Calculations on Ga incorporated on the As sublattice in Sb₂AsS₂ (space group C2/m) (with 16.7% gallium) with r2SCAN+rVV10 yield a theoretical widest band gap in the vicinity of the Fermi level of 0.682 eV and a theoretical HOMO-LUMO energy gap ΔE_HL of 0.682 eV.